{"formula": "Cd1 In4 O8 Zn1", "sg": "F-43m, no. 216", "xc": "HSE06@PBE", "computed bandgap [eV]": 2.60}